Computed values

Rh(PF3)* → Rh* + PF3* on the Al/Rh-terminated RhAl(110) surface with 4.0 Al(CH3) nm⁻² preadsorbed, 1.01 nm² cell / harmonic transition-state theory on rev-vdW-DF2 (remark: this method missed its lab check on clean surfaces' barriers) / log10 of the forward rate constant in s⁻¹ at 200 °C 3.4 / log10 of the forward rate constant in s⁻¹ at 300 °C 5.1 / log10 of the forward rate constant in s⁻¹ at 400 °C 6.3 / lg(k_rev/s⁻¹) at 300 °C, site-normalised, unit coverages 2.7
reaction TiCpCl3* → TiCpCl2* + Cl* on Si-terminated C54-TiSi2(111) precovered with 8.8 Si per nm², 1.36 nm² cell / harmonic transition-state theory on rev-vdW-DF2 (remark: this method missed its lab check on clean surfaces' barriers; may be too fast, as any rise to the separated fragments isn't counted) / log10 of the forward rate constant in s⁻¹ at 200 °C 8.7 / log10 of the forward rate constant in s⁻¹ at 300 °C 9.3 / log10 of the forward rate constant in s⁻¹ at 400 °C 9.7 / log10 of the reactive sticking coefficient at 300 °C -3.2
HCOOH* decomposition to HCOO* and H* on the (211) face of rhodium carrying 1.7 acetylacetonate groups per square nanometer, 1.78 nm² cell, acac: acetylacetonate / harmonic transition-state theory on rev-vdW-DF2 (remark: this method missed its lab check on clean surfaces' barriers) / log10 of the forward rate constant in s⁻¹ at 200 °C 11.5 / log10 of the forward rate constant in s⁻¹ at 300 °C 11.7 / log10 of the forward rate constant in s⁻¹ at 400 °C 11.9 / lg(k_rev/s⁻¹) at 300 °C, site-normalised, unit coverages 3.4
the reaction Ir(C2H4)(Cp)* → Ir(C2H4)* + (Cp)* on Ir(111) / harmonic transition-state theory on RPBE//rev-vdW-DF2 (remark: an adsorbate's ring lies on the surface, and has nearly left its metal) / log10 of the forward rate constant in s⁻¹ at 200 °C 9.8 / log10 of the forward rate constant in s⁻¹ at 300 °C 10.4 / log10 of the forward rate constant in s⁻¹ at 400 °C 10.8
reaction Al(C2H5)2(Cp)* → Al(C2H5)2* + (Cp)* on Al-terminated RuAl(100) / harmonic transition-state theory on RPBE//rev-vdW-DF2 (remark: an adsorbate's ring lies on the surface, and has nearly left its metal) / log10 of the forward rate constant in s⁻¹ at 200 °C 9.2 / log10 of the forward rate constant in s⁻¹ at 300 °C 9.9 / log10 of the forward rate constant in s⁻¹ at 400 °C 10.5
reaction MoH2Cp2* + O* → MoH2(Cp)* + cyclo[CH(O)CHCHCHCH]* on Mo(110) precovered with 11.4 O per nm², 1.75 nm² cell / harmonic transition-state theory on rev-vdW-DF2 (remark: this method missed its lab check on clean surfaces' barriers; an adsorbate's ring lies on the surface, and has nearly left its metal; the layer rearranges into a lower form than its reference; the layer has a lower arrangement that the search missed; the barrier may be far too high, as the path may not begin at the reactant's lowest pose; the barrier may be too low, as DFT didn't follow the whole path; DFT didn't follow the whole path; may be too fast, as any rise to the separated fragments isn't counted) / log10 of the forward rate constant in site⁻¹ s⁻¹ at 200 °C and unit coverages -9.7 / log10 of the forward rate constant in site⁻¹ s⁻¹ at 300 °C and unit coverages -5.7 / log10 of the forward rate constant in site⁻¹ s⁻¹ at 400 °C and unit coverages -2.9
the reaction CH3CHCH2* → CH2CHCH2* + H* on Al-terminated Ni2Al3(10-11) / harmonic transition-state theory on r²SCAN+rVV10//rev-vdW-DF2 (remark: the same calculation in rev-vdW-DF2 missed its lab check on barriers) / log10 of the forward rate constant in s⁻¹ at 200 °C 2.8 / log10 of the forward rate constant in s⁻¹ at 300 °C 4.6 / log10 of the forward rate constant in s⁻¹ at 400 °C 5.8 / lg(k_rev/s⁻¹) at 300 °C, site-normalised, unit coverages 3.2 / log10 of the reactive sticking coefficient at 300 °C 0.0
reaction Al(acac)(CH3)* → Al(CH3)* + acac* on Al/Cu-terminated θ-CuAl2(101), acac: acetylacetonate / harmonic transition-state theory on optB88-vdW//rev-vdW-DF2 (remark: the same calculation in rev-vdW-DF2 missed its lab check on barriers; a much lower path may exist; DFT didn't follow the whole path) / log10 of the forward rate constant in s⁻¹ at 200 °C -1.1 / log10 of the forward rate constant in s⁻¹ at 300 °C 1.8 / log10 of the forward rate constant in s⁻¹ at 400 °C 3.8 / lg(k_rev/s⁻¹) at 300 °C, site-normalised, unit coverages 7.3
the reaction H2* + F* → HF* + H* on Ru(0001) precovered with 11.8 F per nm², 1.02 nm² cell / harmonic transition-state theory on rev-vdW-DF2 (remark: this method missed its lab check on clean surfaces' barriers) / log10 of the forward rate constant in site⁻¹ s⁻¹ at 200 °C and unit coverages 3.2 / log10 of the forward rate constant in site⁻¹ s⁻¹ at 300 °C and unit coverages 4.3 / log10 of the forward rate constant in site⁻¹ s⁻¹ at 400 °C and unit coverages 5.0
reaction Hf(HCl)CpNCl2* → HfCpNCl2* + HCl* on Hf/N-terminated HfN(100) / harmonic transition-state theory on rev-vdW-DF2 (remark: this method missed its lab check on barriers; an adsorbate's ring lies on the surface, and has nearly left its metal; freeing the products takes more than this barrier; only an estimate, as no saddle converged; a reactant or product has no intact minimum) / log10 of the forward rate constant in s⁻¹ at 200 °C 10.5 / log10 of the forward rate constant in s⁻¹ at 300 °C 10.8 / log10 of the forward rate constant in s⁻¹ at 400 °C 11.0
the reaction Al(CH3CH(CH2)CH3)3Cl* + Cu* → Al(CH3CH(CH2)CH3)2Cl* + Cu(CH3CH(CH2)CH3)* on Al/Cu-terminated η2-CuAl(001) (axes b < c < a) / harmonic transition-state theory on rev-vdW-DF2 (remark: this method missed its lab check on barriers; only an estimate, as no saddle converged) / log10 of the forward rate constant in site⁻¹ s⁻¹ at 200 °C and unit coverages 6.3 / log10 of the forward rate constant in site⁻¹ s⁻¹ at 300 °C and unit coverages 7.5 / log10 of the forward rate constant in site⁻¹ s⁻¹ at 400 °C and unit coverages 8.4 / lg(k_rev/s⁻¹) at 300 °C, site-normalised, unit coverages -0.8
the reaction Ni(Me-amd)2* → Ni(CH3NC(CH3)NCH2)(Me-amd)* + H* on Al/Ni-terminated NiAl(110) precovered with 5.5 C2H5 per nm², 1.64 nm² cell, Me-amd: N,N'-dimethylacetamidinate / harmonic transition-state theory on r²SCAN+rVV10//rev-vdW-DF2 (remark: the same calculation in rev-vdW-DF2 missed its lab check on clean surfaces' barriers; the layer rearranges into a lower form than its reference; the barrier may be far too high, as the path may not begin at the reactant's lowest pose; counts from the reactant's rearranged layer; the top may be too high, as its layer is in a higher form than the reactant's; the search may have missed a lower arrangement of the layer; getting through the layer probably has a higher barrier; may be too fast, as any rise to the separated fragments isn't counted) / log10 of the forward rate constant in s⁻¹ at 200 °C -6.5 / log10 of the forward rate constant in s⁻¹ at 300 °C -3.9 / log10 of the forward rate constant in s⁻¹ at 400 °C -2.1
conversion of the ring species cyclo[C(CHCH3)CHCHCHCH]* to cyclo[C(CCH3)CHCHCHCH]* with release of H* onto Co/Si-terminated CoSi2(110) / harmonic transition-state theory on optB88-vdW//rev-vdW-DF2 (remark: the same calculation in rev-vdW-DF2 missed its lab check on barriers) / log10 of the forward rate constant in s⁻¹ at 200 °C 2.6 / log10 of the forward rate constant in s⁻¹ at 300 °C 4.6 / log10 of the forward rate constant in s⁻¹ at 400 °C 6.1 / log10 of the reactive sticking coefficient at 300 °C 0.0
dissociation step *Pt(CH3)2(CO)2 → *Pt(CH3)(CO)2 + *CH3 on the (111) facet of Pt / harmonic transition-state theory on r²SCAN+rVV10//rev-vdW-DF2 (remark: the same calculation in rev-vdW-DF2 missed its lab check on barriers) / log10 of the forward rate constant in s⁻¹ at 200 °C 6.5 / log10 of the forward rate constant in s⁻¹ at 300 °C 7.6 / log10 of the forward rate constant in s⁻¹ at 400 °C 8.3 / log10 of the reactive sticking coefficient at 300 °C 0.0
reaction SiH2Cl2* → SiH2Cl* + Cl* on Si-terminated PtSi(011) (axes b < a < c) precovered with 6.3 Cl per nm², 1.58 nm² cell / harmonic transition-state theory on RPBE//rev-vdW-DF2 (remark: the surface itself rearranges; the barrier may be too high, as the path starts above the reactants' lowest state; the layer rearranges into a higher form than its reference, and a lower one may exist; the reactant is unbound in this method, so this means little) / log10 of the forward rate constant in s⁻¹ at 200 °C -22.7 / log10 of the forward rate constant in s⁻¹ at 300 °C -16.7 / log10 of the forward rate constant in s⁻¹ at 400 °C -12.5
the reaction SiH3N(CH3)2* → N(CH3)2* + SiH3* on Si-terminated Mo3Si(110) precovered with 3.7 N(CH3)2 per nm², 1.35 nm² cell / harmonic transition-state theory on rev-vdW-DF2 (remark: this method missed its lab check on clean surfaces' barriers; the layer rearranges into a higher form than its reference, and a lower one may exist; the search may have missed a lower arrangement of the layer; may be too fast, as any rise to the separated fragments isn't counted) / log10 of the forward rate constant in s⁻¹ at 200 °C -2.7 / log10 of the forward rate constant in s⁻¹ at 300 °C -0.2 / log10 of the forward rate constant in s⁻¹ at 400 °C 1.6
the reaction MoF6* → MoF5* + F* on Si-terminated tetragonal MoSi2(112) precovered with 14.5 F per nm², 1.24 nm² cell / harmonic transition-state theory on r²SCAN+rVV10//rev-vdW-DF2 (remark: the same calculation in rev-vdW-DF2 missed its lab check on clean surfaces' barriers; the surface itself rearranges; the layer rearranges into a lower form than its reference; it may split as it lands; the layer has a lower arrangement that the search missed; counts from the reactant's rearranged layer; the top may be too high, as its layer is in a higher form than the reactant's; may include a further rebuilding of the surface; no saddle was found on the path) / log10 of the forward rate constant in s⁻¹ at 200 °C 13.0 / log10 of the forward rate constant in s⁻¹ at 300 °C 13.1 / log10 of the forward rate constant in s⁻¹ at 400 °C 13.1